Simulation summary

* gaseous Cu(Me-amd)2, name: bis(N,N'-dimethylacetamidinato)copper: binary-encounter-Bethe (BEB) theory on Hartree-Fock orbitals with an ωB97M-V threshold (remark: not checked against measurements) total electron impact ionisation cross-section at 8 eV 0.239 Å², total electron impact ionisation cross-section at 10 eV 1.04 Å², total electron impact ionisation cross-section at 12 eV 2.01 Å², total electron impact ionisation cross-section at 15 eV 4.36 Å², total electron impact ionisation cross-section at 20 eV 10.4 Å², total electron impact ionisation cross-section at 30 eV 19.9 Å²
* short-circuited WSi₂(001)/HfO₂(001)/WSi₂(001) capacitor with a ferroelectric Pca2_1 film and Si-terminated electrodes, 8 cation planes thick, tetragonal WSi2 strained to fit the film, abrupt single-domain model, polarization counted from cubic fluorite, polarized from bottom to top, with one O moved from the film's outermost layer into the electrode at the bottom interface, one per 52 Å², neutral cell, planes counted from the interface that the polarization points away from: r2SCAN+rVV10 (remark: not checked against measurements) mean Bader charge per cation in cation plane 1 2.50 e, mean Bader charge per cation in cation plane 2 2.66 e, mean Bader charge per cation in cation plane 3 2.66 e, mean Bader charge per cation in cation plane 4 2.66 e, mean Bader charge per cation in cation plane 5 2.66 e, mean Bader charge per cation in cation plane 6 2.66 e
* zinc-blende InP, complex formed by an indium monovacancy and selenium at the phosphorus position, charge -1, spin 1/2, about Cs symmetry, nucleus: P with 4 In at 2.56 to 2.57 Å, 4.05 Å from the atom with the most spin: r2SCAN on HSE06 geometries atomic spin population (Voronoi partitioning) 0.041 electrons
* H-capped Si₀.₅Ge₀.₅(100)-(2×1) (one H per dimer atom) after uptake of 2.4 HCl per nm², reaction HCl(g) → HCl(surface, split or whole), in-plane supercell area: 1.23 nm2: RPA@PBEsol//r2SCAN+rVV10 (remark: r2SCAN+rVV10 missed its lab check on metals; a rebuilt layer, which a real surface needn't reach; one random arrangement of the alloy) mean reaction energy between zero coverage and this coverage -0.85 eV
* α-quartz GeO₂ (space group P3₁21, no. 152), complex formed by nitrogen at the oxygen position and aluminum at the germanium position, charge 0, spin 1, about C1 symmetry, nucleus: O with 1 Al at 1.71 Å and 1 Ge at 1.72 Å, 2.76 Å from the atom with the most spin: hybrid DFT (HSE06) ¹⁷O isotropic hyperfine coupling constant -5.98 MHz, uniaxial hyperfine constant b of the oxygen-17 nucleus (A∥ = a + 2b) -4.15 MHz, C_Q(¹⁷O) -5.87 MHz, asymmetry of the EFG tensor 0.15, atomic spin population (Voronoi partitioning) 0.047 electrons, s contribution to the site's PAW-sphere spin magnetisation 0.002 electrons
* 3C-SiC, tungsten at the silicon position, 3C polytype, charge 0, spin 1, about Td symmetry, nucleus: C with 4 Si at 1.88 to 1.89 Å, 4.78 Å from the atom with the most spin, mean of 12 alike: DD-PBE0 on HSE06 geometries A_iso(¹³C) 2.92 MHz, ¹³C anisotropic hyperfine parameter b (A∥ = a + 2b) 0.28 MHz, atomic spin population (Voronoi partitioning) 0.004 electrons
* N_O defect near the interface between amorphous SiO₂ and the amorphous InGaZnO₄ beneath it, d = 0.3 Å from interface 1 into a-SiO₂, first shell 1 In / 1 Si / 1 Zn: DFT (r2SCAN) (remark: one site in one model; a nearby site is lower; a lower state of another sort isn't counted; includes a wider rearrangement of the stack; not converged with the cell's size; an unsure charge correction; its depth differs with its charge; the same calculation in HSE06 missed its lab check) effective Hubbard correlation energy U of the defect at charge +4 -0.99 eV, effective Hubbard correlation energy U of the defect at charge +3 0.78 eV
* nitrogen dangling bond with three Ga neighbours plus an added F atom, near the interface of SiO₂ grown on the polar faces of GaN, 1.1 Å deep in GaN, interface 2, N-face (000-1) GaN/SiO₂: hybrid DFT (HSE06) (remark: one site in one model; a metastable level; a lower structure may be missing; the carrier is trapped on other atoms nearby; this method missed its lab check) (+1/0) charge transition level above the VBM of GaN 0.58 eV